Calculated properties

Crystal; Space group; System; Functional; Remark; Result
SrLaPSe; #160; -0.8% isotropic strain within the (0001) plane; DFT-PBEsol; -; lowest optical phonon frequency at Γ (imaginary shown as negative) 98.34 cm-1
Ca2AuCu; #38; -; OFR2; doubtful: it includes the strain energy of another functional's geometry; formation energy from the elements -0.5 eV per atom
AsP5; Cm; -; r2SCAN+D3(BJ); -; formation energy from the elements 0.0 eV per atom
Rb4HgP2; #166; -; GAM; -; atomic volume 42 Å3/atom
Ga3BP4; P-4m2; -; rSCAN; -; effective mass of electrons 0.35 m_e
CsK2P; #225; with the lattice vectors of RbK2P; DFT (LDA); -; calculated direct gap Eg,dir 1.254 eV
HfTiTe6; #6; -; vdW-DF3-opt1; -; formation energy from the elements -0.6 eV per atom
SrHfSb; #139; -; DFT-r2SCAN; -; formation energy from the elements -0.7 eV per atom